formula; space group; case; method; result
WSi2; I4/mmm; free-standing 0.58 nm diameter [110] nanowire, 9 atoms per repeat, as W3Si6; r2SCAN; "N_broken/N_bulk for bonds no longer than 3.13 Å in the ideal cut 47 %; ratio of undercoordinated to total atoms Nuc/N_tot for the ideal bulk truncation 100 %"
ruthenium (Ru); P63/mmc, No. 194; freestanding [10-10]-oriented nanowire, 1.15 nm in diameter,, 36-atom repeat unit; r2SCAN; "N_broken/N_bulk for bonds no longer than 3.17 Å in the ideal cut 22 %; ratio of undercoordinated to total atoms Nuc/N_tot for the ideal bulk truncation 67 %"